DFT results

Nb3SBr7 in P3m1 was studied in r2SCAN+rVV10, where its density equals 5.22 g/cm^3, its energy relative to competing phases equals -52 meV atom⁻¹ and its atomisation energy per atom equals 4.27 eV/atom.
Bi2Sn3Se6 in C2/m was studied in r2SCAN+rVV10, where its density equals 6.61 g/cm^3, its energy relative to competing phases equals 39 meV atom⁻¹, its atomisation energy per atom equals 3.30 eV/atom and its DOS(EF) equals 0.01 per eV per atom. As measured, Bi2Sn3Se6 (orthorhombic) has a density of 6.883 g/cm³ (calculated from X-ray cell).
Within DFT (r2SCAN), Pd3InH in Pm-3m is found to have a density of 10.92 g/cm^3, an energy relative to competing phases of -27 meV atom⁻¹, an atomisation energy per atom of 3.88 eV/atom and a DOS(EF) of 0.10 per eV per atom.
zincblende magnesium sulphide was studied in DFT (r2SCAN), where its density equals 2.06 g/cm^3 and its energy relative to competing phases equals 33 meV atom⁻¹. Experimentally, MgS (Fm-3m) has a density of 2.68 g/cm³ (pycnometry).
Within r2SCAN+rVV10, ThNa2F6 in P321 is found to have a density of 5.66 g/cm^3, an energy relative to competing phases of -36 meV atom⁻¹ and an atomisation energy per atom of 5.43 eV/atom.
Within r2SCAN+rVV10, Ge2TeI2 in R-3m is found to have a density of 5.51 g/cm^3 and an atomisation energy per atom of 2.88 eV/atom.
FGaT in P6_3/mmc was studied in r2SCAN+rVV10, where its density equals 6.90 g/cm^3, its energy relative to competing phases equals 78 meV atom⁻¹, its atomisation energy per atom equals 3.90 eV/atom and its DOS(EF) equals 0.59 per eV per atom.
Pr4O5Se in Pm was studied in DFT (r2SCAN), where its density equals 6.53 g/cm^3 and its energy relative to competing phases equals 88 meV atom⁻¹.
Within DFT (r2SCAN), Pb3Li in Pm-3m is found to have a density of 9.35 g/cm^3, an energy relative to competing phases of 14 meV atom⁻¹, an atomisation energy per atom of 2.65 eV/atom and a DOS(EF) of 0.57 per eV per atom.
Within DFT (r2SCAN), Rb2TeO4 in Fd-3m is found to have a density of 4.28 g/cm^3, an energy relative to competing phases of 60 meV atom⁻¹ and an atomisation energy per atom of 3.62 eV/atom.
monoclinic indium monoselenide in C2/m was studied in r2SCAN+rVV10, where its density equals 6.04 g/cm^3, its energy relative to competing phases equals 14 meV atom⁻¹ and its atomisation energy per atom equals 3.31 eV/atom. Measurements on InSe (phase not stated) find a density of 5.55 g/cm³.
Within DFT (r2SCAN), Zn3HgGe2S8 in C2 is found to have a density of 4.26 g/cm^3, an energy relative to competing phases of 14 meV atom⁻¹ and an atomisation energy per atom of 3.20 eV/atom.
Bi2IrCoHf2 in I-42d was studied in r2SCAN+rVV10, where its density equals 13.81 g/cm^3, its energy relative to competing phases equals 13 meV atom⁻¹ and its atomisation energy per atom equals 5.68 eV/atom.
Mg2P2Se6 in R-3 was studied in r2SCAN+rVV10, where its density equals 4.06 g/cm^3, its energy relative to competing phases equals -94 meV atom⁻¹ and its atomisation energy per atom equals 3.42 eV/atom.
U5K8Cs2O20 in Pmmn was studied in r2SCAN+rVV10, where its density equals 5.46 g/cm^3, its energy relative to competing phases equals 13 meV atom⁻¹ and its atomisation energy per atom equals 5.60 eV/atom.
CaSrSi2P4 in I-4 was studied in DFT (r2SCAN), where its density equals 2.86 g/cm^3, its energy relative to competing phases equals 32 meV atom⁻¹ and its atomisation energy per atom equals 4.15 eV/atom.
AuPtSbTe3 in P3m1 was studied in r2SCAN+D4, where its density equals 9.91 g/cm^3, its energy relative to competing phases equals 57 meV atom⁻¹ and its DOS(EF) equals 0.41 per eV per atom.
Within r2SCAN+rVV10, potassium fluorotitanate in P-3m1 is found to have a density of 3.17 g/cm^3, an energy relative to competing phases of -65 meV atom⁻¹ and an atomisation energy per atom of 4.92 eV/atom. Experimentally, K2TiF6 (P-3m1) has a density of 3.012 g/cm³ (trigonal, 288 K).
Within r2SCAN+D3, ammonium fluoride-I is found to have a density of 1.02 g/cm^3 and an energy relative to competing phases of -25 meV atom⁻¹. Experimentally, NH4F (P63mc) has a density of 1.015 g/cm³ (solid, printed as specific gravity).
Within r2SCAN+rVV10, cesium hexachlorocerate(IV) in P-3m1 is found to have a density of 3.60 g/cm^3, an energy relative to competing phases of -86 meV atom⁻¹ and an atomisation energy per atom of 3.96 eV/atom.
K2BrCl5 in P-1 was studied in r2SCAN+rVV10, where its density equals 2.48 g/cm^3 and its atomisation energy per atom equals 2.48 eV/atom.
Within DFT (r2SCAN), PdBaAs2 in Cmcm is found to have a density of 6.92 g/cm^3, an energy relative to competing phases of -18 meV atom⁻¹, an atomisation energy per atom of 3.89 eV/atom and a DOS(EF) of 0.30 per eV per atom.
sodium bismuth sulfide in R-3m was studied in DFT (r2SCAN), where its density equals 5.13 g/cm^3 and its energy relative to competing phases equals -105 meV atom⁻¹.
TlSc2Ga3O9 in P63cm was studied in DFT (r2SCAN), where its density equals 6.32 g/cm^3, its energy relative to competing phases equals 34 meV atom⁻¹ and its atomisation energy per atom equals 5.37 eV/atom.
Pb2BO3F in P1 was studied in DFT (r2SCAN), where its density equals 7.44 g/cm^3 and its atomisation energy per atom equals 5.04 eV/atom.
PtPb in P63/mmc was studied in DFT (r2SCAN), where its density equals 14.89 g/cm^3, its energy relative to competing phases equals -70 meV atom⁻¹ and its DOS(EF) equals 0.48 per eV per atom.
Within DFT (r2SCAN), anti-Ruddlesden-Popper Sr4Sb2O is found to have a density of 4.72 g/cm^3, an energy relative to competing phases of -72 meV atom⁻¹ and an atomisation energy per atom of 3.98 eV/atom.
Ti7C4O4 in P3m1 was studied in r2SCAN+rVV10, where its density equals 4.80 g/cm^3, its energy relative to competing phases equals 92 meV atom⁻¹, its atomisation energy per atom equals 7.06 eV/atom and its DOS(EF) equals 0.35 per eV per atom.
Within r2SCAN+rVV10, SrAl2C2 in P-3m1 is found to have a density of 3.92 g/cm^3, an energy relative to competing phases of -28 meV atom⁻¹ and an atomisation energy per atom of 5.22 eV/atom.
IrSiP in Pmn2_1 was studied in vdW-DF3-opt2, where its density equals 9.12 g/cm^3 and its energy relative to competing phases equals 40 meV atom⁻¹.
Within DFT (r2SCAN), MoZn7 in Fm-3m is found to have a density of 8.05 g/cm^3, an energy relative to competing phases of 23 meV atom⁻¹, an atomisation energy per atom of 2.01 eV/atom and a DOS(EF) of 0.27 per eV per atom.
Within DFT (r2SCAN), InAlP2 in Pna21 is found to have a density of 3.69 g/cm^3, an energy relative to competing phases of 3 meV atom⁻¹ and an atomisation energy per atom of 3.75 eV/atom.